DFT results

Zr<sub>2</sub>RuIr<sub>3</sub>Si<sub>4</sub> (P-4m2) by r2SCAN => resistivity times mean free path along worst axis 41.8 ×10⁻¹⁶ Ω m²
CaYAuIn (P4mm) by r2SCAN => colour CIELAB (L*) 76, colour CIELAB (a*) 2, colour CIELAB (b*) -2, colour CIELAB (C*) 3
La2IrAu3Al4 (P-4m2) by r2SCAN => mean Bader charge (La) 1.61 e, mean Bader charge (Ir) -2.24 e, mean Bader charge (Au) -2.54 e, mean Bader charge (Al) 1.66 e
SrAgSeBr (R-3m) by r²SCAN+rVV10 => electron mass (in the ab plane) 0.29 m_e, electron mass (along c) 0.52 m_e